{"compound": "ordered CdS0.75Se0.25", "space_group": "Pm", "system": "[100], [001] shear strain component = +4.5%", "method": "HSE06", "average nearest-neighbor distance [Å]": 2.562, "min. Se–1NN distance [Å]": 2.634, "maximum first-shell bond length around selenium [Å]": 2.661}
{"compound": "AuCu2GeTe4", "space_group": "I-42m", "system": "+3% equibiaxial strain in (001), other strain components zero", "method": "r²SCAN", "average nearest-neighbor distance [Å]": 2.637, "min. Te–1NN distance [Å]": 2.608, "maximum first-shell bond length around tellurium [Å]": 2.755}
{"compound": "Ag5Cd2", "space_group": "P-1", "system": "in the Ag5Zn2 lattice", "method": "r²SCAN", "average nearest-neighbor distance [Å]": 2.796, "average of the 12 shortest interatomic distances from the Cd site [Å]": 2.858}
{"compound": "BaSrTi2O6", "space_group": "P4/mmm", "system": "+1.6% biaxial strain in the (001) plane, other dimensions held", "method": "r²SCAN", "average nearest-neighbor distance [Å]": 2.149, "min. Ba–1NN distance [Å]": 2.842, "maximum first-shell bond length around barium [Å]": 2.864}
{"compound": "cristobalite-type GeO2", "space_group": "P4_12_12", "system": "-2.4% axial strain along [110] at fixed cross-section", "method": "PBEsol", "average nearest-neighbor distance [Å]": 1.755, "min. O–1NN distance [Å]": 1.754, "maximum first-shell bond length around oxygen [Å]": 1.758}
{"compound": "Ti5In4", "space_group": "I4/mmm", "system": "[100], [001] shear strain component = +2.25%", "method": "r²SCAN", "average nearest-neighbor distance [Å]": 2.847, "min. In–1NN distance [Å]": 2.888, "maximum first-shell bond length around indium [Å]": 3.406}
{"compound": "FeGe2C6P6", "space_group": "P-3", "system": "in the FePb2C6P6 lattice", "method": "rVV10", "average nearest-neighbor distance [Å]": 1.777, "average of the 6 shortest interatomic distances from the Ge site [Å]": 2.915}
{"compound": "Sc3Sn", "space_group": "Pm-3m", "system": "in the Ti3Sn lattice", "method": "r²SCAN", "average nearest-neighbor distance [Å]": 2.939, "average of the 12 shortest interatomic distances from the Sc site [Å]": 2.939}
{"compound": "Ir2CoPdSi2", "space_group": "P3m1", "system": "-3% biaxial strain in the (0001) plane, other dimensions held", "method": "r²SCAN", "average nearest-neighbor distance [Å]": 2.378, "min. Co–1NN distance [Å]": 2.273, "maximum first-shell bond length around cobalt [Å]": 2.837}
{"compound": "Pb4Cu4TeSSe4", "space_group": "P-1", "system": "on the lattice of Ba4Cu4TeSSe4", "method": "r²SCAN", "average nearest-neighbor distance [Å]": 2.639, "d_avg (Pb site to first-shell neighbours) [Å]": 3.454}
{"compound": "Ni2CuSn", "space_group": "Fm-3m", "system": "[110], [001] shear strain component = +4.5%", "method": "r²SCAN", "average nearest-neighbor distance [Å]": 2.499, "min. Ni–1NN distance [Å]": 2.491, "maximum first-shell bond length around nickel [Å]": 2.637}
{"compound": "CoFe", "space_group": "Pnma", "system": "in the CoRh lattice", "method": "r²SCAN", "average nearest-neighbor distance [Å]": 2.466, "average of the 12 shortest interatomic distances from the Fe site [Å]": 2.629}